DFT results

| Compound | Symmetry | Case | Theory | Remark | Result |
|---|---|---|---|---|---|
| PtSi2 | Pnnm | - | GAM | doubtful: the k-mesh, or the interpolation on it, may be too coarse | average DOS within approximately ±0.4 eV of the Fermi level 0.302 states/eV per atom |
| GaPt4Ca2Si3 | P-4m2, #115 | neutral silicon vacancy (4-fold site), supercell of 40 atoms | HSE | - | average DOS within approximately ±0.4 eV of the Fermi level 0.409 states/eV per atom |
| Mo3Nb2Ta | P4/mmm, #123 | - | GAM | - | average DOS within approximately ±0.4 eV of the Fermi level 0.823 states/eV per atom |
| Zn6Mg6Ca | P6/mmm, #191 | cadmium incorporated on the magnesium sublattice (15-fold site), on 1 of 18 sublattice sites | BEEF-vdW | - | average DOS within approximately ±0.4 eV of the Fermi level 0.331 states/eV per atom |
| CuY3O (1 0 0) surface | Cmcm, #63 | 3.6 Å thin film | HSE | - | average DOS within approximately ±0.4 eV of the Fermi level 0.559 states/eV per atom |
| Nb9Pd25Ge2 | Cm | close pair | r2SCAN+rVV10 | - | average DOS within approximately ±0.4 eV of the Fermi level 0.551 states/eV per atom; pair binding energy (negative = bound) 1.089 eV |
| SnPtBaGe2 | I4mm, #107 | - | HISS | - | average DOS within approximately ±0.4 eV of the Fermi level 0.293 states/eV per atom |
| Ni4BaO8 | R-3m, #166 | - | GGA-PBEsol | - | average DOS within approximately ±0.4 eV of the Fermi level 0.660 states/eV per atom; degree of spin polarisation around EF 54.28 %; maximum site-projected spin moment 0.719 Bohr magnetons |